Q: What does r²SCAN+rVV10 give for Ni4GaGe3 [Pmc21]?
A: The net magnetization is 0.00 μB/atom.

Task: estimate the r²SCAN with independent particles and HSE06's gap result for Rb2HfO3 [Cmcm] (gap: HSE06, wavelength: 589, thickness: 500).
Answer: polarization anisotropy of the absorption onset 0.90 eV, optical absorption coefficient α at 589 nm 0.00 per μm, photovoltaic efficiency limit for an absorber thickness of 500 nm 0.0 %, electronic contribution to the relative permittivity at the independent-particle level 3.06 and Abbe's number 46.1

Task: estimate the hybrid HSE06, quasi-harmonic to first order result for TmMoO4 [C2/c].
Answer: mean linear thermal expansion coefficient from 300 to 1000 K calculated with HSE06 9.2 10⁻⁶/K, mean linear thermal expansivity αV/3 at 300 K from HSE06 8.0 10⁻⁶/K, average Grüneisen parameter at 300 K (HSE06) 1.47 and HSE06 thermal pressure coefficient at 300 K 3.93 MPa/K

Task: estimate the r²SCAN+U result for CaMnSnO4(103) surface [Imma].
Answer: ionization energy 4.02 eV